Simulation summary

crystal; system; functional; remark; result
bare MgO(100); "surface Mg atom (bonded to 5 O; 2.2 Å below the adsorbate-free surface's top heavy atom) beside the adsorbed product of the step Si2Cl6 → SiCl3* + SiCl3* (SiCl3 = trichlorosilyl), coverage 0.71 per nm²"; PBEsol ΔSCF on r2SCAN+rVV10 geometries; "its lab check passed, but had no case like this; the product may have lower forms"; Mg 2p3/2 binding energy shift relative to the substrate peak 0.47 eV
bare GaAs(110); Mg atom (bonded to 7 C, and to As of the surface) of intact adsorbed MgCp2, coverage 0.74 per nm²; PBEsol ΔSCF on r2SCAN+rVV10 geometries; "not checked against measurements; partly dissociated, with a bond stretched by over 18%"; Mg 2p3/2 binding energy shift with respect to the Mg atom bonded to 10 C in MgCp2 vapour -1.14 eV